Calculated properties

[MACE-MPA-0 (machine-learned potential)] NbSb5O6 (space group I4/mmm): E_f = -0.96 eV/atom
[MACE-MPA-0 (machine-learned potential)] Ga3AsP2O12 (space group #5): E_f = -2.08 eV/atom
[PET-OMAD-S (machine-learned potential)] NbW3Se8 (space group #6) (remark: doubtful: it includes the strain energy of another functional's geometry): E_f = -0.55 eV/atom
[DFT (PBE)] Tl2Ga2SeTe3 (space group Cmcm): E_f = -0.41 eV/atom
[DFT (PBE)] CoCuSi4 (space group #166): E_f = -0.16 eV/atom
[DFT (PBEsol)] TaNbP2O10 (space group #99): E_f = -2.58 eV/atom
[DFT (PBEsol)] Mg2Zn3O5 (space group #160): E_f = -1.96 eV/atom
[rev-vdW-DF2] 3R-tungsten(IV) sulfide (space group #160), two-dimensional (2D) nanosheet, 1 monolayer (remark: doubtful: it includes the strain energy of another functional's geometry): E_f = -0.89 eV/atom
[DFT-LDA] Mg2ZnCl6 (space group C2/m): E_f = -1.78 eV/atom
[PBE+D3(BJ)] CdBiO2Cl (space group #11): E_f = -1.26 eV/atom
[DFT (PBEsol)] BeOs2Si (space group Fm-3m): E_f = -0.33 eV/atom
[DFT (PBEsol)] Al3InS6 (space group R3): E_f = -0.97 eV/atom